1. gaseous InClBr2, name: dibromochloroindium: ωB97M-V without VV10//ωB97X-D3(BJ) (remark: not checked against measurements) static electronic polarizability (αxx + αyy + αzz)/3 13.9 Å^3
2. gaseous WOCl4, partial pressure 10 Pa in 100 Pa of N2: CCSD(T)//PBE0-D3(BJ) (remark: not checked against measurements) log₁₀ of the equilibrium monomer fraction on a formula-unit basis at 100 °C 0.0, log₁₀ of the equilibrium monomer fraction on a formula-unit basis at 200 °C 0.0, log₁₀ of the equilibrium monomer fraction on a formula-unit basis at 300 °C 0.0, log₁₀ of the equilibrium monomer fraction on a formula-unit basis at 400 °C 0.0
3. yttrium-doped HfO2, antipolar orthorhombic phase (Pbca), 6.25% of cation sites doped, 1.56% of oxygen sites vacant as compensation, σ = 0, single SQS configuration, Hf30Y2O63: PBEsol shortest lattice parameter of the pseudocubic cell 5.023 Å, intermediate axis length of the pseudocubic unit cell 5.066 Å, longest edge of the pseudocubic cell 5.231 Å
4. amorphous In-Ga-Zn oxide (In:Ga:Zn = 1:2:1), H atom (neighbours Ga at 1.62 Å (which has 3 O), In at 2.01 Å (4 O); nearest O at 2.51 and 2.69 Å) at an O vacancy holding one H (charge 0; as H on metal; the missing O was bonded to 1 In, 1 Ga and 1 Zn; nearest metals Ga at 1.8 Å, In at 2.1 Å, Zn at 2.5 Å, Ga at 2.9 Å and Zn at 3.1 Å): HSE06 on r2SCAN geometries (remark: not checked against measurements; a learned potential made the glass; it may ionize in a larger cell; this form is never the stable one in HSE06) ¹H a_iso 44.5 MHz, ¹H hyperfine interaction along the principal axis of weakest coupling 38.7 MHz, ¹H A-tensor principal value (middle by absolute value) 39.0 MHz, ¹H hyperfine interaction along the principal axis of strongest coupling 55.8 MHz
5. Mo((CH3)3CN)2(CH3NCH2)(N(CH3)2) adsorbed on Mo(110) precovered with 14.3 Si per nm², 1.75 nm² cell: optB88-vdW//rev-vdW-DF2 (remark: the same calculation in rev-vdW-DF2 missed its lab check on clean surfaces; the surface itself rearranges; an adsorbed state may be short-lived) formation energy ΔEf with respect to solid molybdenum and gaseous CH4, NH3 and H2 8.00 eV, change in adsorption energy relative to the clean surface (positive = weaker binding) 2.75 eV
6. t-phase ZrO2 (P42/nmc) doped with 3.12% Ga (cation-site basis) and 1.56% F (anion-site basis), σ = 0, single SQS configuration, Zr31GaO63F: r2SCAN+rVV10 effective coordination number of gallium 4.0, average bond length of Ga 1.889 Å, effective coordination number of zirconium 6.5, average bond length of Zr 2.149 Å, effective coordination number of oxygen 3.2, average bond length of O 2.138 Å
7. gaseous CS, name: carbon monosulfide: binary-encounter-Bethe (BEB) theory on Hartree-Fock orbitals with an ωB97M-V threshold (remark: not checked against measurements) electron energy at which the ionization cross section peaks 66 eV
8. H abstraction from AlH(N(CH3)3)* by the Co(0001) surface giving Al(N(CH3)3)* + H*: r2SCAN+rVV10//rev-vdW-DF2 (remark: the same calculation in rev-vdW-DF2 missed its lab check) energy barrier for the surface reaction from the adsorbed initial state 0.05 eV